non-crystalline In–Ga–Zn oxide with [In]:[Ga]:[Zn] = 3:2:1, In atom (bonded to 6 O at 2.09 to 2.40 Å), defect-free, quenched sample 5 / r2SCAN with semicore states (remark: such values missed their lab check, which had only other elements; a learned potential made the glass) / ¹¹⁵In quadrupole coupling C_Q (eQV_zz/h): -182 MHz
a-InZnO (In:Zn = 2:1), In atom (bonded to 5 O at 2.10 to 2.19 Å), defect-free, quenched sample 3 / r2SCAN with semicore states (remark: such values missed their lab check, which had only other elements; a learned potential made the glass) / ¹¹⁵In quadrupole coupling C_Q (eQV_zz/h): -221 MHz
non-crystalline In–Ga–Zn oxide with [In]:[Ga]:[Zn] = 1:4:1, In atom (bonded to 6 O; 2.67 Å from the defect) at interstitial H (charge +1; as a hydroxyl; nearest metals Ga at 2.3 Å, Ga at 2.6 Å, In at 2.7 Å, Zn at 3.0 Å and Ga at 3.2 Å) / r²SCAN (remark: such values missed their lab check, which had only other elements; a learned potential made the glass) / ¹¹⁵In quadrupole coupling C_Q (eQV_zz/h): 157 MHz / η (EFG): 0.74
glassy In2O3, In atom (bonded to 5 O; 2.48 Å from the defect) at an O vacancy holding one H (charge +1; as H on metal; the missing O was bonded to 4 In; nearest metals In at 2.1 Å, In at 2.1 Å, In at 2.4 Å, In at 2.5 Å and In at 3.5 Å) / r²SCAN (remark: such values missed their lab check, which had only other elements; a learned potential made the glass; the sign means little, as η is near 1) / ¹¹⁵In quadrupole coupling C_Q (eQV_zz/h): -167 MHz / η (EFG): 0.98
amorphous In-Ga oxide (In:Ga = 2:1), In atom (bonded to 5 O; 3.70 Å from the defect) at an O vacancy (charge +2; the missing O was bonded to 2 In and 2 Ga; nearest metals Ga at 2.3 Å, Ga at 2.3 Å, In at 2.4 Å, In at 2.4 Å and In at 3.6 Å) / LAK on r2SCAN geometries (remark: such values missed their lab check, which had only other elements; a learned potential made the glass; the sign means little, as η is near 1) / ¹¹⁵In quadrupole coupling C_Q (eQV_zz/h): -268 MHz
a-InZnO (In:Zn = 5:1), In atom (bonded to 6 O and 1 H; to 6 O without the defect; 1.98 Å from the defect) at interstitial H (charge -1; as H on metal; nearest metals In at 1.9 Å, In at 2.0 Å, In at 2.9 Å, Zn at 3.1 Å and Zn at 3.4 Å) / r²SCAN (remark: such values missed their lab check, which had only other elements; a learned potential made the glass; usually not the lowest form at this charge) / ¹¹⁵In quadrupole coupling C_Q (eQV_zz/h): -166 MHz / η (EFG): 0.73
amorphous In-Ga-Zn oxide (In:Ga:Zn = 2:3:1), In atom (bonded to 6 O; 3.69 Å from the defect) at interstitial H (charge -1; as a hydroxyl; nearest metals Zn at 2.2 Å, In at 2.4 Å, In at 2.6 Å, In at 2.8 Å and Ga at 3.3 Å) / LAK on r2SCAN geometries (remark: such values missed their lab check, which had only other elements; a learned potential made the glass; metals trap two of the electrons, and in HSE06 such forms are almost never as stable as charge +1) / ¹¹⁵In quadrupole coupling C_Q (eQV_zz/h): -185 MHz
non-crystalline In–Ga–Zn oxide with [In]:[Ga]:[Zn] = 1:1:2, In atom (bonded to 5 O; 2.39 Å from the defect) at interstitial H (charge -1; as a hydroxyl; nearest metals Zn at 2.2 Å, In at 2.4 Å, Zn at 2.4 Å, Zn at 2.7 Å and Zn at 3.0 Å) / r²SCAN (remark: such values missed their lab check, which had only other elements; a learned potential made the glass; it may ionize in a larger cell; metals trap two of the electrons, and in HSE06 such forms are almost never as stable as charge +1) / ¹¹⁵In quadrupole coupling C_Q (eQV_zz/h): 83 MHz / η (EFG): 0.74